| Compound | Symmetry | Theory | Remark | Result |
|---|---|---|---|---|
| MgZn5O6 | P3m1 | DFT-PBEsol | - | lowest ω_opt(Γ) (< 0 if imaginary) 51.21 cm^-1; mean phonon thermal conductivity κph at a temperature of 300 K 30.21 W/(m K); in-plane (⊥ c) lattice thermal conductivity at 300 K 34.84 W/(m K); orientation-averaged phonon thermal conductivity at 300 K for isotopically pure material 32.77 W/(m K) |
| AgInSiSe4 | I-4 | mBEEF | - | hole effective mass mh* harmonically averaged over directions 1.075 mₑ |
| V6GeSn5 | P3m1 | PBEsol+SOC | doubtful | D(E) averaged from about 0.4 eV below to about 0.4 eV above EF 0.824 states/eV per atom; highest spin moment of any atom 1.846 μB; largest absolute orbital contribution to an atom's magnetic moment 0.033 μB |
| Rh2CdHg3 | Cmmm | DFT-HSE06 | - | D(E) averaged from about 0.2 eV below to about 0.2 eV above EF 0.276 states/eV per atom; Hill shear modulus 40.85 GPa; modulus of elasticity (Hill average) 109.9 GPa; VRH Poisson's ratio 0.345; isotropic aggregate VP 3.485 km s⁻¹; polycrystalline transverse sound velocity 1.696 km s⁻¹ |